Computed values

Calculations on N-site As (AsN) in Al$_7$BN$_8$ (space group Cm) (ordered alloy, 2a site coordinated by 1 B and 3 Al at an average distance of 1.83 Å) with r2SCAN (remark: this charge state isn't settled) yield a r$_{min}$(As–N), charge state q = +6 of 1.85 angstrom, an off-center displacement of As (charge state +6) of 1.63 angstrom, a r$_{min}$(As–N), charge state q = +2 of 2.04 angstrom, an off-center displacement of As (charge state +2) of 0.22 angstrom, a r$_{min}$(As–B), charge state q = +1 of 2.00 angstrom and an off-center displacement of As (charge state +1) of 0.06 angstrom.